Calculated properties

Q: What does hybrid DFT (HSE06) give for a (110) film of ScPt2In (about 9 Å thick)?
A: The N(E) within ~0.2 eV of EF is 0.286 states/eV per atom.

Q: What does r²SCAN+SOC give for SrAu₂Cu (No. 166)?
A: The N(E) within ~0.2 eV of EF is 0.269 states/eV per atom and the avg. Fermi velocity vF is 7.782 10⁵ m/s.

Q: What does DFT (r2SCAN) give for ScPd₆Ga₂(110) (No. 12) (7.7 Å slab)?
A: The N(E) within ~0.2 eV of EF is 0.493 states/eV per atom.

Task: estimate the hybrid DFT (HSE06) result for TaW₄Mo₅(101) (No. 123) (12.4 Å slab) (remark: doubtful).
Answer: N(E) within ~0.2 eV of EF 0.542 states/eV per atom

Q: What does DFT (PBEsol) give for SrAg₂Zn(112̄0) (No. 160) (4.5 Å slab)?
A: The N(E) within ~0.2 eV of EF is 0.350 states/eV per atom.

Q: What does r²SCAN-L give for SrPtAgGa₂(100) (No. 129) (6.6 Å slab) (remark: doubtful)?
A: The N(E) within ~0.2 eV of EF is 0.481 states/eV per atom.

Task: estimate the DFT (PBEsol) result for a (010) film of Ni2GaP (about 8 Å thick (on the ordered crystal's own axes), with As for the outermost P).
Answer: N(E) within ~0.2 eV of EF 0.513 states/eV per atom

Task: estimate the DFT (PBEsol) result for a (010)-oriented slab of YPtAg (~14 Å thick, indexed on the ordered crystal's axes).
Answer: N(E) within ~0.2 eV of EF 0.479 states/eV per atom

Task: estimate the DFT (r2SCAN) result for TiPdIn(101̄0) (No. 189) (4.4 Å slab).
Answer: N(E) within ~0.2 eV of EF 0.724 states/eV per atom, spin polarisation of the electronic states near the Fermi level 68.96 % and maximum local spin moment 0.701 μB

Task: estimate the rev-vdW-DF2 result for Pd₃Te(110) (No. 82) (14.4 Å slab).
Answer: N(E) within ~0.2 eV of EF 0.450 states/eV per atom

Task: estimate the hybrid DFT (HSE06) result for Ga₃Al₂N₂Sb₃ (No. 8).
Answer: N(E) within ~0.2 eV of EF 0.065 states/eV per atom

Q: What does DFT (LDA) give for Mg₄AgGa₅(101) (No. 123) (8.9 Å slab)?
A: The N(E) within ~0.2 eV of EF is 0.476 states/eV per atom.

Q: What does optB86b-vdW give for nickel diselenide (NiSe₂) (No. 164)?
A: The N(E) within ~0.2 eV of EF is 0.490 states/eV per atom and the avg. Fermi velocity vF is 5.109 10⁵ m/s.

Task: estimate the vdW-DF3-opt1 result for Ca₃PtAl₃Sn₂(101̄0) (No. 189) (18.8 Å slab).
Answer: N(E) within ~0.2 eV of EF 0.489 states/eV per atom

Q: What does HISS give for the (110) surface of Ta3W5 (P4/mmm) (4.5 Å film)?
A: The N(E) within ~0.2 eV of EF is 1.074 states/eV per atom.

Task: estimate the optB86b-vdW result for PtNiF₂(112̄0) (No. 166) (8.4 Å slab) (remark: doubtful: a missing or small moment may come from starting with too little spin, or none).
Answer: N(E) within ~0.2 eV of EF 0.929 states/eV per atom and spin polarisation of the electronic states near the Fermi level -20.70 %

Q: What does DFT (PBEsol) give for a (100) film of SrIr2Si2 (about 8 Å thick (on the ordered crystal's own axes), with Ru for the outermost Ir)?
A: The N(E) within ~0.2 eV of EF is 0.499 states/eV per atom.

Task: estimate the hybrid DFT (HSE06) result for the (311) surface of Pd (Fm-3m) (8.2 Å film).
Answer: N(E) within ~0.2 eV of EF 1.083 states/eV per atom

Q: What does hybrid DFT (HSE06) give for Hf₂AsP(112̄0) (No. 160) (9.1 Å slab)?
A: The N(E) within ~0.2 eV of EF is 0.317 states/eV per atom.

Task: estimate the r²SCAN+SOC result for BaAg₂(112̄0) (No. 191) (9.6 Å slab) (remark: doubtful).
Answer: N(E) within ~0.2 eV of EF 0.447 states/eV per atom

Task: estimate the HISS result for a (100)-oriented slab of Fe₄Pd₄Ni₅ (~9 Å thick, indexed on the ordered crystal's axes) (remark: doubtful: the cells may be in different spin or electronic states, so their differences needn't come from the stated change).
Answer: N(E) within ~0.2 eV of EF 0.157 states/eV per atom and spin polarisation of the electronic states near the Fermi level -12.23 %

Q: What does WC give for the (100) surface of BaBi5 (Immm) (10.1 Å film) (remark: doubtful)?
A: The N(E) within ~0.2 eV of EF is 0.518 states/eV per atom.

Q: What does DFT (LDA) give for a sheet of AgSeO3 (P21/m) (1 layer)?
A: The N(E) within ~0.2 eV of EF is 0.627 states/eV per atom.

Q: What does SG4 give for a (100)-oriented slab of Rh₃Pt₇ (~14 Å slab cut parallel to the {110} planes of the cubic parent structure)?
A: The N(E) within ~0.2 eV of EF is 1.867 states/eV per atom.